[r2SCAN] YLu (P-3m1), 2 + 2 superlattice: density of states within about 0.4 eV of the Fermi level = 1.543 states/eV per atom
[r2SCAN] FeCoPt2Ni2 (P-6m2), 1 + 1 superlattice: density of states within about 0.4 eV of the Fermi level = 0.709 states/eV per atom, spin polarisation near the Fermi level = -61.30 %, largest spin moment on one atom = 3.324 μB